[DFT (PBEsol)] GeSiO₄(001) surface (space group No. 4), 21.1 Å film: electron affinity = 5.3 eV
[DFT-LDA] Ta2O5 (space group Cmmm), (010) surface, 13.0 Å film: surface energy = 0.9 J/m2
[DFT (PBEsol)] FeCoNi(11-20) surface (space group No. 156), 4.9 Å film: surface energy = 2.7 J/m2
[LAK] InAlAsSb (space group No. 156), neutral point defect V_As, 36-atom cell: density of states within about 0.4 eV of the Fermi level = 0.172 states/eV per atom
[PBE0] WO₃ (space group No. 221): calculated widest gap near the Fermi level = 2.179 eV, calculated gap between filled and empty levels = 2.179 eV [measured: WO3 (phase not stated): band gap 2.7 eV (indirect, approximate)]
[DFT (PBEsol)] Mo (space group No. 229), point defect W_Mo, 3.12% W: lattice constant a = 3.132 Å, mean distance from the doped site to its 8 nearest neighbours = 2.715 Å, change in volume per atom = 0.100 %
[DFT (PBEsol)] CdHg4S5 (space group R3m), (11-20) surface, 4.1 Å film: surface energy = 0.2 J/m2
[DFT (PBEsol)] TiNbN₂(11-20) surface (space group No. 156), 4.8 Å film: work function = 3.3 eV